Simulation summary

We ran HSE06 on O-site N paired with the H interstitial in bixbyite indium(III) oxide (charge +1, spin 1/2, about C1 symmetry, nucleus: In with 5 O at 2.15 to 2.23 Å and 1 N at 2.19 Å, 2.19 Å from the atom with the most spin) (remark: this charge is never the stable one; the sign means little, as η is near 1) and found that its e²Qq/h of ¹¹⁵In is 122 MHz and its η$_{EFG}$ is 0.94.